| formula | space group | case | theory | remark | formation energy [eV] |
|---|---|---|---|---|---|
| PtV₃Zr₂ | P6₃/mmc, no. 194 | neutral Pt antisite on the Zr site, 36-atom cell, chemical potentials of the pure elements | MACE-MPA-0 (machine-learned potential) | - | -0.69 |
| MoNb₂TaS₈ | Pmm2, no. 25 | neutral S vacancy defect (site 3 of 4), 24-atom cell, chemical potentials of the pure elements | LDA | doubtful: it includes the strain energy of another functional's geometry | 3.77 |